According to a mean-field microkinetic model on rev-vdW-DF2 (worse than guessing on published processes), thermal ALD of ruthenium on (101̄5)-oriented ruthenium by sequential exposure to Ru(dmpd)2 and H₂ (doses: 10 Pa for 2 s then 100 Pa for 10 s, with 5 s purges, dmpd: 2,4-dimethylpentadienyl) (remark: this model missed its lab check; every site acts as a step edge in the model; the precursor already loosens a ligand as it lands; the model has no sink for the precursor's carbon, so any that stays limits growth; no growth of Ru, with solid C favoured; that may be false, as this functional puts deposition too far uphill) has a net growth per cycle (GPC) of Ru at 200 °C of 0.11 atoms/nm², a net growth per cycle (GPC) of Ru at 300 °C of 0.13 atoms/nm² and a net growth per cycle (GPC) of Ru at 400 °C of 0.072 atoms/nm².